DFT results

formula & system & method & remark & result \\
\hline
free pair of neutral boron and scandium atoms & lowest electronic state found, relative to the separate atoms & scalar-relativistic r2SCAN & not checked against measurements & interaction potential at an internuclear distance of 1.4 Å 1.876 eV; interaction potential at an internuclear distance of 1.5 Å 0.529 eV; interaction potential at an internuclear distance of 1.6 Å -0.346 eV; interaction potential at an internuclear distance of 1.8 Å -1.916 eV \\
free pair of neutral helium and niobium atoms & lowest electronic state found, relative to the separate atoms & scalar-relativistic LDA & not checked against measurements & interaction potential at an internuclear distance of 2.2 Å -0.094 eV \\
free pair of neutral ruthenium and tin atoms & lowest electronic state found, relative to the separate atoms & scalar-relativistic LDA & not checked against measurements & interaction potential at an internuclear distance of 1.4 Å 40.07 eV; interaction potential at an internuclear distance of 1.5 Å 24.48 eV; interaction potential at an internuclear distance of 1.6 Å 14.20 eV; interaction potential at an internuclear distance of 1.8 Å 2.639 eV; interaction potential at an internuclear distance of 2 Å -2.320 eV; interaction potential at an internuclear distance of 2.2 Å -4.073 eV \\
free pair of neutral sodium and argon atoms & lowest electronic state found, relative to the separate atoms & scalar-relativistic Hartree-Fock & not checked against measurements & interaction potential at an internuclear distance of 0.125 Å 10084.2 eV; interaction potential at an internuclear distance of 0.15 Å 7410.3 eV; interaction potential at an internuclear distance of 0.2 Å 4327.7 eV; interaction potential at an internuclear distance of 0.25 Å 2720.3 eV; interaction potential at an internuclear distance of 0.3 Å 1825.2 eV; interaction potential at an internuclear distance of 0.35 Å 1297.2 eV \\